{"compound": "BMg3N3", "space_group": "P4/mmm, no. 123", "system": "+1.5% [001] uniaxial strain, lateral dimensions fixed", "method": "PET-OMat-S (machine-learned potential)", "energy relative to the unstrained cell [meV/atom]": 1.705, "uniaxial stress, positive in tension [GPa]": 3.326}
{"compound": "Ba5Ga5Sn", "space_group": "P-6m2, no. 187", "system": "(0001) in-plane biaxial strain of +3.6%", "method": "PET-OMAD-S (machine-learned potential)", "energy relative to the unstrained cell [meV/atom]": 11.47, "mean in-plane stress, positive in tension [GPa]": 1.511}